{"compound": "gas-phase reaction BCl2(OtBu) → BCl2(OH) + Me2C=CH2", "method": "transition-state theory on ωB97M(2)//PBE0-D3(BJ)", "remark": "not checked against measurements", "common logarithm of the unimolecular rate coefficient in the high-pressure limit (s⁻¹), 200 °C": -7.7, "common logarithm of the unimolecular rate coefficient in the high-pressure limit (s⁻¹), 300 °C": -3.8, "common logarithm of the unimolecular rate coefficient in the high-pressure limit (s⁻¹), 400 °C": -1.1}
{"compound": "TiSi₂", "space_group": "Fddd", "system": "Heᵢ diffusion, highest saddle point for 3D diffusion, He coordinated by 4 Si and 2 Ti, host Si displaced from lattice sites", "method": "r²SCAN", "partial charge on helium from Bader analysis [e]": -0.13, "volume of the He atom's Bader basin [Å³]": 4.8}
{"compound": "2H-WSe₂ (P63/mmc) with 12.5% of the W atoms replaced by Nb (2.0×10²¹ cm⁻³)", "system": "bulk layered host at its undoped r2SCAN+rVV10 lattice constants, regularly spaced neutral dopants, without spin-orbit effects", "method": "TASK on r2SCAN+rVV10 geometries", "remark": "the same calculation in HSE06 missed its lab check", "optical mass m_opt of the pristine host in the rigid-band approximation (RBA) at equivalent hole doping [m_e]": 0.867, "rigid-band unscreened plasma energy of the pristine host at equal hole density [eV]": 1.79}
{"compound": "SiC", "space_group": "P6₃mc", "system": "substitutional Al on the C site at the (4,2) single Shockley stacking fault on the (0001) plane, 6H stacking, Zhdanov indices ordered towards the Si face, total charge -1 e", "method": "PBEsol on r2SCAN geometries", "remark": "not checked against measurements", "dopant segregation energy at the site closest to the fault plane, taken from the side of the polar fault with the lower dopant energy, negative values meaning segregation is favored [eV]": -0.051}
{"compound": "ZnCl₂ + CH₃OH → Zn(CH₃O)Cl + HCl (gas-phase protonolysis)", "method": "r2SCAN-D4//ωB97X-D3(BJ)", "heat of reaction ΔH at 298 K [kJ mol⁻¹]": 89.9}
{"compound": "a-Al₂O₃ (7.2 OH/nm²)", "system": "full inhibitor layer of butanoic acid (bound by nPrCOOH + OH* → C4H7O2* + H2O), 1.11 nm² supercell, coverage of 4.5 molecules/nm²", "method": "r2SCAN+rVV10", "remark": "one patch of a glass that a learned potential made; the slab has a lower form", "average O-Al bond length to the surface [Å]": 1.91, "average C-Al bond length to the surface [Å]": 2.37, "mean Bader charge summed over the atoms of a molecule's largest adsorbed fragment [e]": -0.88, "Δμz of the cell relative to the uninhibited surface, with z along the outward normal and positive meaning positive end outward [e Å]": 0.48}
{"compound": "Hf₃P₂", "space_group": "Pnma", "system": "r2SCAN-relaxed structure, b < c < a", "method": "HSE06", "Fermi velocity averaged over the Fermi surface [×10⁵ m/s]": 4.21}
{"compound": "monoclinic HfO₂", "system": "point defect Pd(Hf), spin state with total moment 1 μB for defect charge +1 and 0 μB for defect charge 0", "method": "HSE06", "remark": "the host also self-traps holes; from an extrapolated curve; such barriers missed their lab check, and real ones can be far lower", "classical hole-capture energy barrier from the crossing of the configuration-coordinate curves, initial charge 0 [eV]": 0.06, "Eb (Marcus), hole capture, q = 0 [eV]": 0.06}
{"compound": "Ru(0001) clean surface", "system": "reaction B2H6 → H* + B2H5* (dissociative adsorption), periodic surface cell, 1.01 nm²", "method": "r2SCAN+rVV10", "remark": "this method missed its lab check on barriers; no saddle was found", "activation barrier from the start of the path [eV]": 0.00}
{"compound": "amorphous InGaZnO₄", "system": "O atom (bonded to 1 In, 1 Ga and 1 Zn; 2.95 Å from the defect) at interstitial H (charge +1; as a hydroxyl; nearest metals Zn at 2.3 Å, Zn at 2.4 Å, Zn at 2.5 Å, In at 2.5 Å and In at 2.7 Å)", "method": "r²SCAN", "remark": "not checked against measurements; a learned potential made the glass; without the cell's charged background, about 0.2 eV higher per unit of positive charge; with the core hole its sign may differ", "O 1s BE shift (initial state only) vs. mean O BE of the defect-free film [eV]": -0.48, "initial-state chemical shift of the O 1s XPS binding energy from the same atom's defect-free value [eV]": 0.10}
{"compound": "SiCl(CH₃)₃ + N₂H₄ → SiCl(CH₃)₂(NHNH₂) + CH₄ (gas-phase protonolysis)", "method": "PBE0-D3(BJ)//ωB97X-D3(BJ)", "heat of reaction ΔH at 298 K [kJ mol⁻¹]": -62.1}
{"compound": "a-In–Ga–Zn–O with cation ratio In:Ga:Zn = 3:2:1", "system": "H atom (of a hydroxyl; nearest O at 0.973 and 2.28 Å; its O has Ga at 2.02 Å (which has 5 O), Zn at 2.19 Å (5 O), In at 2.34 Å (4 O)) at interstitial H (charge -1; as a hydroxyl; nearest metals Zn at 2.6 Å, Ga at 2.6 Å, In at 2.8 Å, Ga at 2.9 Å and Zn at 3.3 Å)", "method": "HSE06 on r2SCAN geometries", "remark": "such values missed their lab check, which had only other elements; a learned potential made the glass; metals trap two of the electrons, and in HSE06 such forms are almost never as stable as charge +1; includes a lasting rearrangement of the glass", "NQCC C_Q for ²H [MHz]": 0.279, "electric-field-gradient (EFG) asymmetry η": 0.01}